Computed values

Task: estimate the r2SCAN result for Sn5Sr3O12 (Ia-3d).
Answer: contrast of the reflectance between polarisations at 633 nm 0 points, mean ε2 of the transitions between bands from 800 to 2500 nm 2.5, mean absorption of a small sphere in water from 700 to 1350 nm 25.2 μm² per μm³ and mean absorption of a small sphere in water from 400 to 700 nm 1.9 μm² per μm³

Task: estimate the r2SCAN result for Zr4CuS8 (F-43m).
Answer: contrast of the reflectance between polarisations at 633 nm 0 points, mean ε2 of the transitions between bands from 800 to 2500 nm 1.1, mean absorption of a small sphere in water from 700 to 1350 nm 2.13 μm² per μm³ and mean absorption of a small sphere in water from 400 to 700 nm 13.1 μm² per μm³

Task: estimate the r2SCAN result for Ta2Sr3O7 (I4/mmm).
Answer: contrast of the reflectance between polarisations at 633 nm 43 points and redness a* less yellowness b* -22.5

Q: What does r2SCAN give for Sc3Se2S (Immm)?
A: The contrast of the reflectance between polarisations at 633 nm is 13 points, the mean ε2 of the transitions between bands from 800 to 2500 nm is 17.6, the mean absorption of a small sphere in water from 700 to 1350 nm is 7.8 μm² per μm³ and the mean absorption of a small sphere in water from 400 to 700 nm is 38.4 μm² per μm³.

Q: What does PBEsol give for InCa4O5 (I4/m) (wavelength: 633, thickness: 10)?
A: The contrast of the reflectance between polarisations at 633 nm is 15 points.

Q: What does r2SCAN give for Sc3SiTe2 (C2/m)?
A: The contrast of the reflectance between polarisations at 633 nm is 2 points, the mean ε2 of the transitions between bands from 800 to 2500 nm is 5.3, the mean absorption of a small sphere in water from 700 to 1350 nm is 4.8 μm² per μm³ and the mean absorption of a small sphere in water from 400 to 700 nm is 14.3 μm² per μm³.

Task: estimate the r2SCAN result for Ga5CdO8 (F-43m).
Answer: contrast of the reflectance between polarisations at 633 nm 0 points and redness a* less yellowness b* 23.9

Task: estimate the r2SCAN result for TaBaO3 (Pm-3m).
Answer: contrast of the reflectance between polarisations at 633 nm 0 points, mean ε2 of the transitions between bands from 800 to 2500 nm 0.2, mean absorption of a small sphere in water from 700 to 1350 nm 48.81 μm² per μm³ and mean absorption of a small sphere in water from 400 to 700 nm 17.2 μm² per μm³

Task: estimate the r2SCAN result for Hf3MgN4 (Pm-3m).
Answer: contrast of the reflectance between polarisations at 633 nm 0 points, mean ε2 of the transitions between bands from 800 to 2500 nm 0.4, mean absorption of a small sphere in water from 700 to 1350 nm 4.8 μm² per μm³ and mean absorption of a small sphere in water from 400 to 700 nm 48.4 μm² per μm³

Q: What does r2SCAN+rVV10 give for Cu2As (P4/nmm)?
A: The contrast of the reflectance between polarisations at 633 nm is 19 points.

Task: estimate the r2SCAN result for MnCu4Te4 (I-42m).
Answer: contrast of the reflectance between polarisations at 633 nm 1 points, mean ε2 of the transitions between bands from 800 to 2500 nm 9.6, mean absorption of a small sphere in water from 700 to 1350 nm 20.2 μm² per μm³ and mean absorption of a small sphere in water from 400 to 700 nm 11.7 μm² per μm³

Task: estimate the r2SCAN result for Zn9Cu7 (Pm-3m) (wavelength: 633, thickness: 10).
Answer: contrast of the reflectance between polarisations at 633 nm 0 points and redness a* less yellowness b* -14.8

Task: estimate the r2SCAN result for Nb3MnS6 (P6322).
Answer: contrast of the reflectance between polarisations at 633 nm 12 points, mean ε2 of the transitions between bands from 800 to 2500 nm 1.6, mean absorption of a small sphere in water from 700 to 1350 nm 1.36 μm² per μm³ and mean absorption of a small sphere in water from 400 to 700 nm 8.2 μm² per μm³

Q: What does r2SCAN+rVV10 give for Ga3Te4 (P-43m)?
A: The contrast of the reflectance between polarisations at 633 nm is 0 points, the mean ε2 of the transitions between bands from 800 to 2500 nm is 2.9, the mean absorption of a small sphere in water from 700 to 1350 nm is 13.0 μm² per μm³ and the mean absorption of a small sphere in water from 400 to 700 nm is 6.7 μm² per μm³.

Task: estimate the r2SCAN result for YB2C2 (P4/mbm).
Answer: contrast of the reflectance between polarisations at 633 nm 27 points

Q: What does r2SCAN give for Bi12YO20 (I23)?
A: The contrast of the reflectance between polarisations at 633 nm is 0 points, the mean ε2 of the transitions between bands from 800 to 2500 nm is 0.9, the mean absorption of a small sphere in water from 700 to 1350 nm is 1.5 μm² per μm³ and the mean absorption of a small sphere in water from 400 to 700 nm is 0.9 μm² per μm³.

Q: What does r2SCAN give for LaCa4Te5 (I4/mmm)?
A: The contrast of the reflectance between polarisations at 633 nm is 3 points, the mean ε2 of the transitions between bands from 800 to 2500 nm is 3.1, the mean absorption of a small sphere in water from 700 to 1350 nm is 5.4 μm² per μm³ and the mean absorption of a small sphere in water from 400 to 700 nm is 2.1 μm² per μm³.

Q: What does r2SCAN give for Ta3Mg5N8 (R-3m) (wavelength: 633, thickness: 10)?
A: The contrast of the reflectance between polarisations at 633 nm is 1 points.

Task: estimate the r2SCAN result for TaSmN2 (Pnma).
Answer: contrast of the reflectance between polarisations at 633 nm 14 points, mean ε2 of the transitions between bands from 800 to 2500 nm 24.9, mean absorption of a small sphere in water from 700 to 1350 nm 5.35 μm² per μm³ and mean absorption of a small sphere in water from 400 to 700 nm 20.8 μm² per μm³

Task: estimate the r2SCAN+rVV10 result for Zr7N8 (C2/m).
Answer: contrast of the reflectance between polarisations at 633 nm 8 points, mean ε2 of the transitions between bands from 800 to 2500 nm 18.0, mean absorption of a small sphere in water from 700 to 1350 nm 8.2 μm² per μm³ and mean absorption of a small sphere in water from 400 to 700 nm 31.0 μm² per μm³

Task: estimate the r2SCAN+rVV10 result for Y5S6 (C2/m).
Answer: contrast of the reflectance between polarisations at 633 nm 14 points, mean ε2 of the transitions between bands from 800 to 2500 nm 7.4, mean absorption of a small sphere in water from 700 to 1350 nm 23.5 μm² per μm³ and mean absorption of a small sphere in water from 400 to 700 nm 23.4 μm² per μm³

Task: estimate the r2SCAN result for Sn4CuS8 (F-43m).
Answer: contrast of the reflectance between polarisations at 633 nm 0 points, mean ε2 of the transitions between bands from 800 to 2500 nm 0.386, mean absorption of a small sphere in water from 700 to 1350 nm 2.0 μm² per μm³ and mean absorption of a small sphere in water from 400 to 700 nm 5.4 μm² per μm³

Q: What does r2SCAN+rVV10 give for Sc3S4 (C2/m)?
A: The contrast of the reflectance between polarisations at 633 nm is 5 points, the mean ε2 of the transitions between bands from 800 to 2500 nm is 5.2, the mean absorption of a small sphere in water from 700 to 1350 nm is 19.5 μm² per μm³ and the mean absorption of a small sphere in water from 400 to 700 nm is 4.6 μm² per μm³.

Q: What does r2SCAN give for FeSr2O4 (I4/mmm)?
A: The contrast of the reflectance between polarisations at 633 nm is 16 points, the mean ε2 of the transitions between bands from 800 to 2500 nm is 1.8, the mean absorption of a small sphere in water from 700 to 1350 nm is 18.1 μm² per μm³ and the mean absorption of a small sphere in water from 400 to 700 nm is 14.2 μm² per μm³.